Computed values

According to DD-PBE0 on HSE06 geometries, the point defect Ni_{i} in wurtzite gallium nitride (space group P6_3mc) (charge +1, spin 1/2, about Cs symmetry, nucleus: Ni with 3 N at 1.92 to 1.98 Å and 6 Ga at 2.31 to 2.46 Å, part of the defect and with the most spin) (remark: transition-metal guests' couplings missed their lab check; the orbital term is left out, and may be large) has a ⁶¹Ni anisotropic hyperfine interaction constant b (A_∥ = a + 2b) of 79.3 MHz.